Simulation summary

formula & space group & case & method & remark & defect formation enthalpy ΔH$_{f}$ [eV] \\
\hline
ordered W$_{0.5}$Mo$_{0.5}$SSe & P3m1, No. 156 & neutral tungsten monovacancy, 24-atom cell, from the pure elements & PET-OMat-S+D3(BJ) (machine-learned potential) & - & 4.96 \\
β′-ZnAg & Pm$\bar{3}$m, No. 221 & neutral silver monovacancy, 32-atom cell, Ag-rich & r2SCAN meta-GGA & doubtful: it includes the strain energy of another functional's geometry & 0.75 \\
ScInO$_{3}$ & P6$_{3}$/mmc, No. 194 & neutral scandium monovacancy, 30-atom cell, from the pure elements & SevenNet-0+D3(BJ) (machine-learned potential) & - & 14.00 \\
ordered W$_{0.5}$Mo$_{0.5}$Ru$_{3}$ & P$\bar{6}$m2, No. 187 & neutral ruthenium monovacancy (site 2 of 2), 24-atom cell, from the pure elements & DFT (PBEsol) & - & 3.00 \\
Li$_{11}$Mg & P$\bar{6}$m2, No. 187 & neutral magnesium monovacancy, 48-atom cell, Li-rich & DFT (PBE) & doubtful: it includes the strain energy of another functional's geometry & 0.64 \\
ordered Ge$_{0.75}$Si$_{0.25}$ & R$\bar{3}$m, No. 166 & neutral silicon monovacancy, 72-atom cell, Si-rich & DFT-LDA & doubtful: it includes the strain energy of another functional's geometry & 2.65 \\
SnSi$_{5}$C$_{6}$ & P3m1, No. 156 & neutral silicon monovacancy (site 4 of 5), 48-atom cell, from the pure elements & SevenNet-l3i5 (machine-learned potential) & - & 6.80 \\
Si$_{4}$C$_{3}$Ge & P$\bar{4}$m2, No. 115 & neutral germanium monovacancy, 32-atom cell, from the pure elements & r2SCAN meta-GGA & doubtful: it includes the strain energy of another functional's geometry & -2.58 \\
MoRu$_{2}$Ir$_{2}$Al$_{4}$ & P3m1, No. 156 & neutral aluminum monovacancy (next to 1 Ir, 3 Mo and 6 Ru), 36-atom cell, from the pure elements & MS2 & doubtful: it includes the strain energy of another functional's geometry & -0.35 \\
trigonal Mo3ReS7Te & P3m1 & neutral missing sulfur atom (v(S)) (site 6 of 7), 36-atom cell, μ_i = μ_i(pure element) & rVV10 & - & 3.01 \\
rock-salt PbS & - & neutral sulfur monovacancy, 32-atom cell, S-rich & SevenNet-0 (machine-learned potential) & - & 1.48 \\
rhombohedral LaGaO$_{3}$ & - & neutral gallium-on-lanthanum antisite, 30-atom cell, from the pure elements & DFT (PBE) & doubtful: it includes the strain energy of another functional's geometry & 5.51 \\
Li$_{3}$PS$_{2}$Se$_{2}$ & Fmm2, No. 42 & neutral selenium-on-sulfur antisite, 32-atom cell, from the pure elements & rev-vdW-DF2 & doubtful: it includes the strain energy of another functional's geometry & 0.56 \\
ordered H$_{2}$Cd$_{0.5}$Zn$_{0.5}$O$_{2}$ & P2/m, No. 10 & neutral oxygen monovacancy (1-fold site), 30-atom cell, from the pure elements & MACE-MPA-0+D3(BJ) (machine-learned potential) & - & 3.77 \\
Ga$_{2}$AlP$_{2}$As & Imm2, No. 44 & neutral arsenic-on-gallium antisite (next to 4 P), 30-atom cell, from the pure elements & DFT (PBEsol) & - & 2.30 \\
Rb$_{2}$S & Pnma, No. 62 & neutral hydrogen interstitial defect, 24-atom cell, S-rich & r2SCAN+D4 & doubtful: it includes the strain energy of another functional's geometry & 2.06 \\
ordered Ga$_{0.75}$Al$_{0.25}$As$_{0.25}$Sb$_{0.75}$ & R3m, No. 160 & neutral antimony-on-arsenic antisite, 32-atom cell, from the pure elements & r2SCAN meta-GGA & doubtful: it includes the strain energy of another functional's geometry & 0.51 \\
ordered Ga$_{0.5}$Al$_{0.5}$P$_{0.5}$Sb$_{0.5}$ & Pmm2, No. 25 & neutral phosphorus-on-gallium antisite, 32-atom cell, from the pure elements & DFT (PBEsol) & - & 1.65 \\
rock-salt MgSe & - & neutral selenium monovacancy, 54-atom cell, Se-rich & DFT (PBE) & - & 3.83 \\
ordered In$_{0.8}$Ga$_{0.2}$P$_{0.6}$As$_{0.4}$ & Cm, No. 8 & neutral indium-on-phosphorus antisite (site 1 of 3), 30-atom cell, from the pure elements & DFT (PBEsol) & - & 1.54 \\
Sc3Al2N5 & R-3m & neutral Sc vacancy (site 1 of 2), 40-atom cell, from the pure elements & SevenNet-l3i5 (machine-learned potential) & - & 7.38 \\
GaS & R-3m & neutral S vacancy, under +2.4% of biaxial strain in the (0001) plane, 52-atom cell, S-rich & r2SCAN+D4 & doubtful: it includes the strain energy of another functional's geometry & 3.70 \\
ordered MoS$_{0.5}$SeTe$_{0.5}$ & P3m1, No. 156 & neutral sulfur monovacancy, 24-atom cell, from the pure elements & vdW-DF2 & doubtful: it includes the strain energy of another functional's geometry & 3.10 \\
ordered In$_{0.4}$Al$_{0.6}$As & Cm, No. 8 & neutral indium monovacancy, 30-atom cell, from the pure elements & PBEsol+D3(BJ) & doubtful: it includes the strain energy of another functional's geometry & 3.61 \\
MnS & I-4m2 & neutral S interstitial, 32-atom cell, Mn-rich & DFT (PBE) & - & 2.78 \\
Ti$_{6}$CN$_{5}$ & P$\bar{1}$, No. 2 & neutral nitrogen monovacancy (site 3 of 3), 24-atom cell, from the pure elements & PET-MAD-S 1.6 (machine-learned potential) & - & 2.91 \\
NaNO$_{2}$ & Imm2, No. 44 & neutral oxygen monovacancy, 32-atom cell, from the pure elements & r2SCAN meta-GGA & - & 2.56 \\
YNi2B2C & I4/mmm & neutral B vacancy, 30-atom cell, from the pure elements & rev-vdW-DF2 & doubtful: it includes the strain energy of another functional's geometry & 2.06 \\
TaNbC & P3m1, No. 156 & neutral niobium monovacancy, 27-atom cell, from the pure elements & PET-MAD-S 1.6 (machine-learned potential) & - & 4.58 \\
SrCaIr$_{3}$O$_{8}$ & R3m, No. 160 & neutral iridium monovacancy, 26-atom cell, from the pure elements & DFT (PBEsol) & doubtful & 2.26 \\
GaAl$_{2}$N$_{3}$ & P3m1, No. 156 & neutral nitrogen monovacancy (next to 1 Al and 3 Ga), 24-atom cell, from the pure elements & PET-OMat-S (machine-learned potential) & - & 2.94 \\
Ge$_{2}$Si & Cm, No. 8 & neutral germanium monovacancy (next to 4 Ge), 30-atom cell, Ge-rich & r2SCAN meta-GGA & doubtful: it includes the strain energy of another functional's geometry & 3.45 \\